Calculated properties

- clean (110) surface of molybdenum, reaction Ta(NMe2)5 → TaC8H23N4* + C2H6N* + H* (in which further bonds part too; Ta(NMe2)5 = pentakis(dimethylamido)tantalum), lateral cell area 1.12 nm², under 10 Pa of gas: transition-state theory on r2SCAN+rVV10 (remark: this method missed its lab check on sticking probabilities; a lower path may exist; other bonds change too) log10 of the backward rate constant (s⁻¹) at 250 °C -10.5, base-10 logarithm of the reactive sticking coefficient, 250 °C 0.0
- α-cristobalite SiO2(101) with 4.9 single silanols per nm², surface O atom (bonded to 2 Si, and to Mg of the adsorbate; 1.7 Å below the adsorbate-free surface's top heavy atom) beside the adsorbed product of the step O-Mg(C5H5)* + H2O → O-Mg(OH)* + CpH (earlier: MgCp2 binds at O-H and loses Cp as CpH), coverage 0.61 per nm²: HSE06 ΔSCF on r2SCAN+rVV10 geometries (remark: its lab check passed, but had no case like this; the product may have lower forms) O 1s binding energy (referenced to the vacuum level of the adsorbate-free surface, calibrated to one measured line) 538.78 eV, O 1s binding energy shift relative to the substrate peak 0.83 eV